At the PBE0-D3(BJ)/SMD//B3LYP-D4 with no outer waters and a literature proton hydration energy level, the aqueous half-reaction [SnCl2(OH)2(H2O)2] + 2 e⁻ ⇌ [SnCl2(OH)2]²⁻ + 2 H2O (remark: the same calculation in ωB97M-V/SMD missed its lab check; the method's mean absolute error on like measurements is 0.38 V) shows a standard reduction potential vs SHE of -0.15 V. According to RPBE on r2SCAN geometries, Mg migration by the vacancy mechanism in RuAl [Pm-3m] (on Al's site, paired with a vacancy of Al) (remark: not checked against measurements; a structure wasn't relaxed in its final electronic state; the vacancy wasn't relaxed in its final electronic state) has a solute-vacancy binding energy (positive if they attract) of 0.25 eV. At the rev-vdW-DF2 level, the surface reaction HCOOH_ads → HCOO_ads + H_ads on single-crystal Ni(111) (remark: this method missed its lab check) shows an activation barrier from the adsorbed reactant of 0.37 eV and an energy of the transition state relative to the gas-phase reactant of -0.30 eV. According to LAK on r2SCAN geometries, an O atom (bonded to 1 In, 1 Ga and 2 Zn; 3.83 Å from the defect) at an O vacancy (charge +2; the missing O was bonded to 1 In, 2 Ga and 1 Zn; nearest metals Zn at 2.3 Å, In at 2.6 Å, Ga at 2.8 Å, Ga at 2.9 Å and Ga at 3.1 Å) in amorphous InGaZnO_x (In/Ga/Zn molar ratio 1/3/6) (remark: such values missed their lab check; a learned potential made the glass) has a quadrupole coupling C_Q of ¹⁷O of 3.52 MHz. At the r2SCAN level, an O atom (bonded to 2 In and 1 Ga; 3.84 Å from the defect) at interstitial H (charge -1; as a hydroxyl; nearest metals Ga at 2.4 Å, Ga at 2.5 Å, In at 2.6 Å, Zn at 3.0 Å and In at 3.1 Å) in amorphous In-Ga-Zn oxide (In:Ga:Zn = 5:1:3) (remark: such values missed their lab check; a learned potential made the glass; it may ionize in a larger cell; metals trap two of the electrons, and in HSE06 such forms are almost never as stable as charge +1; includes a lasting rearrangement of the glass) shows a quadrupole coupling C_Q of ¹⁷O of 5.32 MHz and a field-gradient asymmetry η of 0.12. According to HSE06, a C interstitial defect (C_i) in cristobalite-like GeSe2 [I-42d] (remark: a lower state may be missing; a charge may not be stable; a further charge may be stable; this method missed its lab check) has a lowest stable charge of -2 e. According to rev-vdW-DF2//r2SCAN+rVV10, MoO2Cl2 adsorbed on bare W(110) (1.13 nm² cell) (remark: this method missed its lab check on desorption; the adsorbed molecule has a nearly broken bond) has a molecular adsorption energy (negative if bound) of -4.60 eV. According to r2SCAN ΔSCF, the complex formed by a substitutional P impurity at the Si site and a substitutional C impurity at the Si site (P_Si–C_Si) in α-quartz SiO2 [P3221] (charge +1, atom: O with 1 P at 1.47 Å, 1.5 Å from the defect) (remark: such values missed their lab check) has a core-level O 1s binding-energy shift (relative to the perfect crystal) of -0.66 eV, an initial-state part of the O 1s shift (relative to the perfect crystal) of -0.44 eV and a final-state (screening) part of the O 1s shift (relative to the perfect crystal) of -0.22 eV.